Simulation summary

LaCr2BO6 (R32)
functional: PBE+U
remark: not the ground state
hole effective mass (harmonic mean over directions): 1.949 m_0
largest on-site spin moment: 2.800 μ_B

monoclinic Nb₂Ti₂Se₅Te₃ (Pm, #6)
functional: DFT (LDA)
N(E) within ~0.4 eV of E_F: 0.692 states/eV per atom

orthorhombic InGaSeTe (Fmmm, #69)
functional: PET-MAD-S 1.6 (machine-learned potential)
ΔE relative to the Ima2 configuration: -0.744 meV per atom

tetragonal Pb₂TiNbO₆ (P4/mmm, #123)
functional: DFT (LDA)
net spin moment: 0.00 μB/atom

monoclinic LuScIn₂N₄ (Cm, #8)
functional: PET-OMAD-S (machine-learned potential)
V/N: 12.3 Å^3/atom

Hf₃TiSe₈, 2D sheet
functional: DFT (LDA)
remark: doubtful
electron work function: 5.48 eV

KNaPdH4 (I-4m2)
functional: PET-OMAD-S (machine-learned potential)
elastic tensor component C44: 5.95 GPa

monoclinic Y₂Sc₂AlN₅ (C2/m, #12)
functional: SCAN
hole effective mass (harmonic mean over directions): 0.424 m_0

orthorhombic HfSnS₄ (Imma, #74)
functional: PBE0@PBE
computed E_g (direct): 1.694 eV

tetragonal CdZnSn₂Sb₄ (I4̄, #82), ε_[100] = -2%, uniaxial
functional: DFT (PBE)
length of lattice vector c: 13.10 Å
crystal density: 5.476 g/cm^3
mean nearest-neighbour distance: 2.748 Å
shortest center-to-vertex distance in the Cd coordination polyhedron: 2.832 Å
first-shell Cd bond distance (max.): 2.832 Å
average strain perpendicular to the loading direction: 0.708 %

orthorhombic Ca₂LaTaO₆ (Pmm2, #25)
functional: hybrid DFT (HSE06)
computed band gap E_g: 3.62 eV

hexagonal YKO₂ (P6₃/mmc, #194), at a pressure of 1.5 GPa
functional: DFT (PBE)
V/N: 18.7 Å^3/atom

GeSSe, 2D sheet
functional: PET-OMat-S+D3(BJ) (machine-learned potential)
ΔE_f: -0.16 eV atom⁻¹

monoclinic HfZrCN (Pm, #6), ε_[010] = +1%, uniaxial
functional: DFT (PBEsol)
lattice constant a: 5.599 Å
b: 3.276 Å
length of lattice vector c: 10.72 Å
crystal density: 10.14 g/cm^3
mean nearest-neighbour distance: 2.274 Å
shortest center-to-vertex distance in the C coordination polyhedron: 2.266 Å

HfZrTiN3 (P3m1), +0.8% biaxial strain in the (0001) plane
functional: WC
N(E) within ~0.4 eV of E_F: 0.357 states/eV per atom

rhombohedral tin triphosphide (SnP₃) (R3̄m, #166), at a pressure of 8 GPa
functional: PET-MAD-S 1.6 (machine-learned potential)
remark: without LO-TO splitting
highest Γ-point phonon frequency: 398 1/cm

ZnSiO3 (R32)
functional: DFT (PBEsol)
G_H: 87.37 GPa
VRH-averaged elastic modulus E: 232.8 GPa
elastic tensor component C11: 367.1 GPa
elastic tensor component C12: 219.3 GPa
elastic tensor component C13: 119.2 GPa

tetragonal ZrGeSb (P4/nmm, #129), strained +4.5% in shear between [100] and [001]
functional: revPBE
computed band gap E_g: 0.00 eV

orthorhombic Hf₄ZrN₅ (Immm, #71), +1% biaxial strain parallel to (001)
functional: PET-OMAD-S (machine-learned potential)
strain energy: 3.696 meV per atom
average of the two in-plane principal stresses (tension taken as positive): 5.055 GPa

Ga2SSe2 (P3m1), at 3 GPa
functional: PBE+D3(BJ)
N(E) within ~0.2 eV of E_F: 0.264 states/eV per atom

tetragonal SrAl₂HfO₆ (P4/mmm, #123)
functional: DFT (PBE)
V/N: 10.3 Å^3/atom

Cd2SeS (P-4m2), +2% uniaxial strain along [100], other dimensions held
functional: CHGNet 0.3.0+D3(BJ) (machine-learned potential)
strain energy: 2.094 meV per atom
uniaxial stress (tension positive): 1.194 GPa

tetragonal CdPbTe₂ (P4/mmm, #123), at a pressure of 4 GPa
functional: DFT (PBE)
lattice constant a: 4.381 Å
length of lattice vector c: 6.181 Å
crystal density: 8.046 g/cm^3
mean nearest-neighbour distance: 3.091 Å
average nearest-neighbor distance at the 6-coordinate Te site: 3.095 Å

CdCo2SnO6 (R3)
functional: mBJ
hole effective mass (harmonic mean over directions): 3.123 m_0

tetragonal Zn₂STe (P4̄m2, #115), -1% biaxial strain parallel to (001)
functional: DFT (PBE)
lattice constant a: 4.080 Å
length of lattice vector c: 5.862 Å
crystal density: 4.941 g/cm^3
mean nearest-neighbour distance: 2.464 Å
shortest center-to-vertex distance in the Zn coordination polyhedron: 2.413 Å
first-shell Zn bond distance (max.): 2.620 Å

Th3P4-type trihafnium tetranitride
functional: DFT (PBEsol)
lowest zone-centre optic mode frequency (negative when imaginary): 102.6 1/cm

orthorhombic ScHf₂V (Pmm2, #25)
functional: DFT (r2SCAN)
remark: doubtful: it includes the strain energy of another functional's geometry
ΔE_f: 0.15 eV atom⁻¹

tetragonal Fe₈Co₇Ni (P4/mmm, #123), (001) plane strained biaxially by +1%, remaining dimensions unchanged
functional: DFT (PBE)
N(E) within ~0.4 eV of E_F: 0.798 states/eV per atom
DOS spin polarization near E_F: -60.74 %
largest on-site spin moment: 2.845 μ_B
strain energy: 2.535 meV per atom
average of the two in-plane principal stresses (tension taken as positive): 3.901 GPa

rhombohedral Ca₂Co₁₀Bi₃ (R3m, #160)
functional: DFT (PBE)
ΔE_f: 0.22 eV atom⁻¹

Zr2Pt3S2Se8 (P-3m1), +1.2% uniaxial strain along [11-20]
functional: PBE+D3(BJ)
lattice constant a: 3.720 Å
length of lattice vector c: 26.79 Å
crystal density: 7.514 g/cm^3
mean nearest-neighbour distance: 2.549 Å
shortest center-to-vertex distance in the Pt coordination polyhedron: 2.506 Å
first-shell Pt bond distance (max.): 2.523 Å

orthorhombic LaLuAl₂O₆ (Imm2, #44), -1% biaxial strain parallel to (100)
functional: DFT (PBEsol)
lattice constant a: 5.313 Å
b: 7.380 Å
length of lattice vector c: 5.234 Å
crystal density: 7.505 g/cm^3
mean nearest-neighbour distance: 1.962 Å
shortest center-to-vertex distance in the La coordination polyhedron: 2.310 Å

Ba2TiSnO6 (Fm-3m), -0.8% biaxial strain in the (001) plane
functional: DFT (PBEsol)
computed E_g (direct): 3.108 eV